Task: estimate the r2SCAN+rVV10 result for the removal of one surface atom as SiF2(g) on Si(111), with one H on each top Si atom, after adsorbing 2.6 HF per nm² (1.15 nm² cell) (remark: not checked against measurements; a rebuilt layer, which a real surface needn't reach; an upper bound).
Answer: removal energy at the easiest site found, with any ligands taken from the surface 2.23 eV

Task: estimate the r2SCAN+rVV10 result for the removal of one surface atom as Ru(g) on Ru(0001) + 4.0 S/nm² (adsorbed on the bare surface) (in-plane supercell area: 0.76 nm2) (remark: not checked against measurements; an upper bound).
Answer: removal energy at the easiest site found, with any ligands taken from the surface 8.86 eV